Computed values

With r2SCAN+rVV10, we obtain for Fm-3m MgS(100) on P21/m HfS3(001) a work of separation of 0.303 J/m², a shortest distance across of 3.24 Å and an interface dipole of 0.292 eV.
With r2SCAN+rVV10, we obtain for Fm-3m YH2(110) on Pnma Sb2S3(101) a shortest distance across of 2.68 Å and an interface dipole of -2.92 eV.
With r2SCAN, we obtain for CsK3Ge9 [I4mm] a density of 3.60 g/cm³, an energy above competing phases of 34 meV/atom and a cohesive energy of 3.09 eV/atom.
Calculations on CaSO4(001)/MgTe2O5(010), fit 2 with r2SCAN+rVV10 with HSE06 band edges yield a valence offset (film less substrate) of -1.77 eV and a conduction offset (film less substrate) of 3.18 eV.
With r2SCAN+rVV10 with HSE06 band edges, we obtain for Ta2N(10-10) on In2O3(100) (remark: this method failed a lab check: a barrier's change between two metals on one substrate) an electron barrier of -0.688 eV and a hole barrier of 3.29 eV.
With r2SCAN+rVV10 with HSE06 band edges, we obtain for LiBr(100)/Bi2TeO6(010) a valence offset (film less substrate) of 0.415 eV and a conduction offset (film less substrate) of 3.58 eV.
With r2SCAN+rVV10 with HSE06 band edges, we obtain for HfSSe/WSTe bilayer (remark: unreliable, as it has next to no gap) an electron barrier from the lower sheet into the upper of -1.49 eV.
Calculations on SrSn(010) on top of BaSnF6(01-12), fit 2 with r2SCAN+rVV10 (remark: this method failed a lab check: work of separation) yield a work of separation of 1.64 J/m².
Calculations on MgAl2O4(110) on top of SiGe(110) with r2SCAN+rVV10 yield a work of separation of 1.44 J/m², a shortest distance across of 1.75 Å and an interface dipole of -1.71 eV.
With r2SCAN+rVV10, we obtain for PtS2(0001) on top of rhombohedral Al2O3(0001) a work of separation of 0.493 J/m², a shortest distance across of 2.56 Å and an interface dipole of -0.345 eV.
With r2SCAN+rVV10, we obtain for Ag2SeO4(011) on top of Sr2Nb2O7(010) a work of separation of 0.908 J/m², a shortest distance across of 2.15 Å and an interface dipole of 0.261 eV.
With r2SCAN+rVV10 with HSE06 band edges, we obtain for MnAl(001) on cubic ZnS(100), fit 2 (remark: this method failed a lab check: a barrier's change between two metals on one substrate) an electron barrier of 1.86 eV and a hole barrier of 1.54 eV.
Calculations on ErSb(100) on top of hexagonal CdS(10-10) with r2SCAN+rVV10 yield a shortest distance across of 2.72 Å and an interface dipole of -0.747 eV.
With r2SCAN, we obtain for Hf7O16Zr [I-4m2] a volume of 11.1 Å³/atom.
With r2SCAN+rVV10, we obtain for RhSi(100) on top of SrS(100) (remark: this method failed a lab check: work of separation) a work of separation of 0.806 J/m².
Calculations on Ru(10-10) on top of AlGa3N4(010) [wurtzite (11-20)] with r2SCAN+rVV10 yield a shortest distance across of 1.97 Å and an interface dipole of 0.153 eV.
Calculations on B8C4Mo4ScTi3V4 [Amm2] (partner: MgO(001)) with r2SCAN yield a work of adhesion to MgO(001) by r2SCAN of 2.11 J/m².
Calculations on RbCl(100) on top of SnS2(0001) with r2SCAN+rVV10 yield a work of separation of 0.214 J/m², a shortest distance across of 3.55 Å and an interface dipole of -0.159 eV.
With HSE06 + SOC, we obtain for the interface of Cd0.8125Zn0.1875Se with MgTe0.1875Se0.8125 on a (001) Zn0.125Cd0.875Se substrate an electron barrier from the first layer into the second of 1.18 eV, a hole barrier from the first layer into the second of 0.334 eV, a calculated first layer's gap of 1.48 eV and a calculated second layer's gap of 3.00 eV.
With r2SCAN, we obtain for Al2NSc6 [Fm-3m] a shear modulus of 55 GPa and a Young's modulus of 134 GPa.
With r2SCAN with HSE06 band edges, we obtain for a K contact to Si(100) an electron barrier of 0.608 eV and a hole barrier of 0.511 eV. Measurements on K on Si find a Schottky barrier for electrons of 0.73 eV ((111) face, 80 K, n-type Si, polycrystalline metal, UHV cleaved, C-V).
With r2SCAN+rVV10 with HSE06 band edges, we obtain for P-4m2 AlInP2(100) [zincblende (110)] on I4/m Ba2CaWO6(101), fit 4 a valence offset (film less substrate) of 1.63 eV and a conduction offset (film less substrate) of -0.426 eV.
With r2SCAN+rVV10 with HSE06 band edges, we obtain for Fm-3m CaF2(110) on P63/mmc CuAlO2(10-10) a valence offset (film less substrate) of -5.38 eV and a conduction offset (film less substrate) of 0.604 eV.
Calculations on BeS(110)/Al2TiO5(010) with r2SCAN+rVV10 with HSE06 band edges yield a valence offset (film less substrate) of 2.60 eV and a conduction offset (film less substrate) of 1.96 eV.
Calculations on PbClF(001)/ThOSe(001) with r2SCAN+rVV10 with HSE06 band edges yield a valence offset (film less substrate) of -2.20 eV and a conduction offset (film less substrate) of 0.780 eV.
With r2SCAN+rVV10, we obtain for Ca(111) on top of AlN(10-10) a shortest distance across of 2.37 Å and an interface dipole of -0.348 eV.
Calculations on NiGe(001) on top of AlN(11-20) with r2SCAN+rVV10 yield a shortest distance across of 1.94 Å and an interface dipole of 0.601 eV.
Calculations on Ag(111) on a rutile-structured TiO2(101) substrate with r2SCAN+rVV10 with HSE06 band edges yield an electron barrier of 0.435 eV. Experiment gives Ag on TiO2 a Schottky barrier for electrons of 0.9 eV (approximate, after annealing in air at 250 C for 1 h, I-V).
With r2SCAN+rVV10 with HSE06 band edges, we obtain for LaGaO3(110)/BiGaO3(010) a valence offset (film less substrate) of -0.851 eV and a conduction offset (film less substrate) of 1.71 eV.
With r2SCAN, we obtain for LuO3Sc [R3c] a net magnetic moment of 0.00 μB/atom.
Calculations on Hf2SiV3 [P6_3/mmc] with PBEsol yield a net magnetic moment of 0.00 μB/atom.
Calculations on Nb7S8 [P-6m2] with r2SCAN yield a density of 6.10 g/cm³, a cohesive energy of 5.71 eV/atom and a states at Fermi level of 0.525 per eV per atom.